Crystal, Space group, experimental value, Theory, Result
hexagonal diamond silicon, -, "a = 3.8, c = 6.28 Å (δ, hP4, metastable, decompressed from β-Si); Si (phase not stated): density = 2.332 g/cm³ (single crystal, 77.2 K)", HSE06 hybrid DFT, unit-cell edge length a 3.830 Å; cell length c 6.331 Å; density 2.319 g/cm^3; average nearest-neighbor distance 2.351 Å; smallest separation between two non-hydrogen atoms 2.351 Å
tetragonal ordered GaP0.5Sb0.5, I-42d, -, HSE06 hybrid DFT, theoretical band gap 1.6 eV